formula & space group & case & method & remark & result & lab value \\
\hline
hexagonal ZnMoN$_{2}$ & No. 186 & under biaxial strain of +3% in the (10-10) plane, other dimensions fixed & PBEsol & - & electronic density of states near the Fermi level (within about 0.2 eV) 0.063 states/eV per atom; strain energy 35.25 meV atom⁻¹; mean in-plane stress (negative in compression) 16.69 GPa & - \\
trigonal PbZrP$_{2}$O$_{8}$ & No. 164 & lattice parameters set to BaZrP$_{2}$O$_{8}$ values & LDA & - & lowest zone-center optical phonon frequency (negative if imaginary) -84.85 cm-1 & - \\
SrRu2O6 & P-31m & -3% biaxial strain in the (0001) plane & LDA & - & strain energy 18.39 meV atom⁻¹; mean in-plane stress (negative in compression) -7.152 GPa & - \\
Li2NaAuO & P4/mmm & - & SOGGA11 & doubtful & average electronic part of the relative permittivity 10.33; zero-frequency electronic refractive index (directional average) 3.214 & - \\
BaLaNi2As2 & P-3m1 & - & SevenNet-l3i5 (machine-learned potential) & - & lowest zone-center optical phonon frequency (negative if imaginary) 64.84 cm-1 & - \\
monoclinic Ba₂Sr₂AsSbCl₂ & P2/m & - & r²SCAN+D3(BJ)-ATM & - & formation energy per atom -1.92 eV/atom & - \\
tetragonal K$_{4}$Sr$_{4}$AsPBi$_{2}$ & No. 107 & - & PBEsol & without LO-TO splitting & top zone-centre optical mode 190 cm-1 & - \\
rhombohedral BiSb & No. 160 & - & SevenNet-0 (machine-learned potential) & - & mean atomic volume 34.1 A^3/atom & - \\
orthorhombic V$_{3}$Cr$_{2}$W$_{7}$ & No. 71 & under biaxial strain of +3.6% in the (100) plane, other dimensions fixed & PET-OMAD-S (machine-learned potential) & - & lowest zone-center optical phonon frequency (negative if imaginary) 103.4 cm-1 & - \\
CoPt3 & Pm-3m & +3% biaxial strain in the (001) plane & MEAM (force field) & without LO-TO splitting & top zone-centre optical mode 271 cm-1 & - \\
WC-type ZrS & No. 187 & (10-10) biaxial strain, ε = +2% & PET-OMAD-S (machine-learned potential) & - & lowest zone-center optical phonon frequency (negative if imaginary) 299.7 cm-1 & - \\
Ti2V3Fe & R-3m & - & r2SCAN & - & lowest zone-center optical phonon frequency (negative if imaginary) 159.8 cm-1 & - \\
tetragonal Ni$_{2}$AuIn & No. 123 & - & PBEsol & - & isotropic shear modulus μ (Hill approximation) 68.27 GPa; VRH Young's modulus 180.7 GPa; polarization-averaged intraband plasma energy 3.558 eV; in-plane Drude plasma frequency 3.183 eV; ħω_p,c 4.210 eV; ρ × λ (directional average) 21.32 10⁻¹⁶ Ω m² & - \\
orthorhombic MoWNb$_{2}$S$_{4}$Se$_{4}$ & No. 25 & - & GFN1-xTB (tight binding) & doubtful: it relaxed to a cell whose proportions differ from the given one's by over 8% & calculated bandgap 0.00 eV & - \\
orthorhombic In$_{3}$AlP$_{2}$Sb$_{2}$ & No. 35 & - & AK13 & - & calculated minimum direct band gap 0.983 eV & - \\
monoclinic ScAlO$_{3}$ & No. 11 & (100) biaxial strain, ε = -3% & r2SCAN & - & lattice constant a 5.280 Å; cell length b 3.139 Å; lattice parameter c 7.211 Å; crystal density 3.470 g/cm³; average distance from each atom to its closest neighbor 1.834 Å; min. O–1NN distance 1.749 Å & unstrained ScAlO3 (perovskite, Pnma): density = 4.28 g/cm³ \\